First-principles data

DFT-PBEsol gives tungsten monophosphide (WP) [I41md, #109] a length of lattice vector a of 3.211 Å, a unit-cell edge length c of 11.10 Å, a density of 12.46 g/cc, a mean distance to the closest neighbouring atom of 2.448 Å and a closest atom–atom distance of 2.448 Å. Measurements on WP (MnP type, Pnma) find a density of 12.06 g/cm³ (direct density measurement).
MACE-MPA-0 (machine-learned potential) predicts that a neutral V_Mg center (site 2 of 3) in magnesium zinc oxide Mg3Zn4O7 [R3m, #160] (42-atom cell, from the pure elements) has a formation enthalpy of 6.97 eV.